Compound	Symmetry	System	Method	G/A (ballistic) across (001) [×10¹⁵ S/m²]	G/A (ballistic) across (100) [×10¹⁵ S/m²]	G/A (ballistic) across (010) [×10¹⁵ S/m²]	G/A (ballistic) across (110) [×10¹⁵ S/m²]	G/A (ballistic) across (101) [×10¹⁵ S/m²]	G/A (ballistic) across (011) [×10¹⁵ S/m²]
orthorhombic Sn$_{2}$PdCa	Cmcm	r2SCAN-relaxed structure, a < c < b	DFT-r2SCAN	0.429	0.359	0.373	0.377	0.411	0.453